alpha-BiSeO3Cl, Sb on the Se site, 1-in-4 replacement by r2SCAN+D3(BJ) → net magnetic moment of the simulation cell (spin only) 1 μB, highest spin moment of any atom 0.164 μB
GeF2 [P212121], Bi on the Ge site, 1-in-8 replacement by rVV10 → net magnetic moment of the simulation cell (spin only) 1 μB, highest spin moment of any atom 0.259 μB
Pb6SnSe2Te5 [I4mm], As substituting for Te (site 1 of 5), 20% As by BEEF-vdW (remark: doubtful) → net magnetic moment of the simulation cell (spin only) 0.219 μB, highest spin moment of any atom 0.074 μB
Li2AlBS4 [I-4], Ge on the B site, 1-in-8 replacement by SCAN+rVV10 → net magnetic moment of the simulation cell (spin only) 0.997 μB, highest spin moment of any atom 0.212 μB